Computed values

crystal & symmetry & system & functional & result \\
\hline
MgGeSSe & R3m & - & revPBE & energy of formation -0.68 eV/atom \\
ordered Ba₀.₅Sr₀.₅ZrO₃ & P4/mmm, no. 123 & under 1.5 GPa & DFT (r2SCAN) & change in volume -0.885 % \\